| Formula | Symmetry | Case | Functional | Work function [eV] |
|---|---|---|---|---|
| Co3Zn intermetallic | Fm-3m, No. 225 | (210) facet | r2SCAN | 4.44 |
| sodium chromium nitride Na2CrN2 | Ibam, No. 72 | (100) facet | PBEsol | 2.50 |
| MnPt2 intermetallic | I4/mmm, No. 139 | (105) facet | r2SCAN | 5.07 |
| strontium silver bismuth arsenide Sr2Ag2BiAs | Pmmn, No. 59 | (011) facet | r²SCAN+rVV10 | 3.50 |